With r2SCAN+D3(BJ), we obtain for PuBr3 in Cmcm a net magnetization of 1.25 μB per atom. Calculations on the (110) surface of MgAgAs-type ErAuSn (4.7 Å slab) with r²SCAN yield a work function Φ of 3.74 eV. Calculations on the (100) surface of tetragonal MgZrAg in P4/nmm (11.5 Å slab) with EAM (force field) yield a specific surface energy of 1.04 J m⁻². Calculations on Pb_Ga in monoclinic TiGa2F8 in C2/m (substituted fraction x = 1/6) with DSH (remark: doubtful) yield a computed maximum gap around the Fermi energy of 3.002 eV. With PBEsol, we obtain for a neutral Ag interstitial in Ca2AgTeO6 in P1 (30-atom cell) a max. displacement of host atoms of 1.559 angstrom. With r²SCAN, we obtain for the (100) surface of monoclinic La4GaSb in C2/c (4.1 Å slab) a density of states N(E) averaged over approximately E_F ± 0.2 eV of 1.496 states/eV per atom. With rev-vdW-DF2, we obtain for the (100) surface of tetragonal Li2SrSnSe4 in I-42m (10.5 Å slab) a VBM depth below vacuum of 6.32 eV. Calculations on the (11-20) surface of rhombohedral Na2ZrTeO6 in R-3 (11.1 Å slab) with r²SCAN yield a specific surface energy of 1.41 J m⁻². With HSE06, we obtain for Br_I in trigonal ThPbI6 in P-31c (substituted fraction x = 1/24) an a of 7.791 angstrom, a lattice constant c of 14.22 angstrom, an avg. dopant–NN distance (2 neighbors) of 3.002 angstrom and a lattice volume change on a per-atom basis of -0.539 %. Calculations on the (010) surface of orthorhombic Ag2In in Pnma (8.4 Å slab) with r²SCAN yield a specific surface energy of 0.82 J m⁻². Calculations on IrRhAl4 in C2/m with r²SCAN yield an a of 8.583 angstrom, a cell parameter along the b axis of 3.558 angstrom, a lattice constant c of 5.836 angstrom, a theoretical density of 7.985 g/cc, an average nearest-neighbour interatomic distance of 2.618 angstrom and a lattice parameter β (conventional cell) of 109.8 deg. With r²SCAN, we obtain for rhombohedral RbBS2 in R-3c an E_form of -1.05 eV per atom. Calculations on orthorhombic Pt5LiAg2 in Fmmm with r²SCAN yield an a of 5.517 angstrom, a cell parameter along the b axis of 5.519 angstrom, a lattice constant c of 16.02 angstrom, a theoretical density of 16.32 g/cc, an average nearest-neighbour interatomic distance of 2.712 angstrom and a mean Li–neighbor distance (12 nearest neighbors) of 2.717 angstrom. With r2SCAN+rVV10, we obtain for Ga5AlN5As in P3 a computed maximum gap around the Fermi energy of 1.733 eV and a computed energy of the lowest unoccupied state relative to the highest occupied state of 1.733 eV. Calculations on a neutral Eu-on-Pt antisite in EuPtSi in P213 (24-atom cell) with r²SCAN yield a density of states N(E) averaged over approximately E_F ± 0.4 eV of 1.685 states/eV per atom, a spin polarisation near the Fermi level of 81.85 %, a total magnetization of the cell of 63.56 Bohr magnetons and a max. atomic spin moment m_s of 6.915 Bohr magnetons. Calculations on orthorhombic YScGa in Pnma with HSE06 (remark: doubtful: it includes the strain energy of another functional's geometry) yield an E_form of -0.55 eV per atom. With EAM (force field), we obtain for tetragonal Mg5Ta4 in I4/mmm (remark: doubtful: it relaxed to a cell whose proportions differ from the given one's by over 8%) a second-order elastic constant C11 of 91.44 GPa, a second-order elastic constant C12 of 96.90 GPa, a second-order elastic constant C13 of 77.72 GPa, a second-order elastic constant C33 of 120.4 GPa, a second-order elastic constant C44 of 57.01 GPa and a maximum phonon frequency at Γ (simulation cell) of 306.6 cm⁻¹. Calculations on a 2D sheet of monoclinic At2Br in C2 (number of layers: 1) with LDA yield an EA of 5.22 eV. With HSE06, we obtain for the (11-20) surface of rhombohedral CuGeAsS in R3m (7.6 Å slab) a computed smallest direct gap of 1.396 eV. Measurements on Mg0.4Zn0.6O (alloy, wurtzite, P63mc) find an optical gap of 4.35 eV (film, 298 K, approximate, excitonic absorption edge, barrier layers, optical transmittance). With HSE06, we obtain for monoclinic ordered Mg0.4Zn0.6O in C2 a computed energy gap of 3.42 eV. As measured, Cu2SiS3 (phase not stated) has a band gap of 2.56 eV. With HSE06, we obtain for Cu2SiS3 in Fdd2 a computed energy gap of 2.18 eV. Calculations on the (010) surface of orthorhombic HfTi2N2 in Immm (4.1 Å slab) with PET-OMAD-S (machine-learned potential) yield a specific surface energy of 1.86 J m⁻². Calculations on Zr_Ti in monoclinic TiPt7 in C2/m (substituted fraction x = 1/4) with HSE06 yield a density of states N(E) averaged over approximately E_F ± 0.4 eV of 0.606 states/eV per atom. Calculations on neutral V_Co (site 3 of 5) in orthorhombic LaHfCo10 in Pmmm (24-atom host supercell, chemical potentials taken from the elemental phases) with SOGGA (remark: doubtful: it includes the strain energy of another functional's geometry) yield a formation energy of 1.67 eV. Calculations on neutral H_i in monoclinic YScTa2O8 in P2 (24-atom host supercell, chemical potentials taken from the elemental phases) with r²SCAN yield a formation energy of 2.07 eV. Calculations on monoclinic ordered GeMgSe1.5Te0.5 in Cm with PBEsol yield a photon energy at which the absorption coefficient reaches 10 μm⁻¹ of 1.396 eV, a R(589 nm) of 56.85 %, an optical constant n at 589 nm of 4.779, an extinction coefficient κ (λ = 589 nm) of 3.302, an optical constant n at 193 nm of 1.670 and an extinction coefficient κ (λ = 193 nm) of 2.070. Calculations on O_F (6-fold site) in tetragonal Rb2PdF5 in P4/mmm (substituted fraction x = 1/20) with PBEsol yield a density of states N(E) averaged over approximately E_F ± 0.4 eV of 0.153 states/eV per atom. With r2SCAN+rVV10, we obtain for a neutral Ta-on-Cr antisite in Ta4MoCr in P4/mmm (24-atom cell, from the pure elements) a formation energy of 0.19 eV. With r²SCAN, we obtain for the (110) surface of monoclinic Pd2Au3Sn2 in C2/m (9.8 Å slab) a work function Φ of 4.58 eV. With r²SCAN, we obtain for D022 VPd3 in I4/mmm a density of states N(E) averaged over approximately E_F ± 0.4 eV of 0.880 states/eV per atom, a spin polarisation near the Fermi level of 36.72 % and a max. atomic spin moment m_s of 1.368 Bohr magnetons. With r²SCAN, we obtain for the (110) surface of Ir2Co3 in I4/mmm (5.6 Å film) a computed energy gap of 0.00 eV. Calculations on monoclinic TiGaF5 in C2/c with HSE06 yield a computed maximum gap around the Fermi energy of 3.201 eV and a computed energy of the lowest unoccupied state relative to the highest occupied state of 3.201 eV.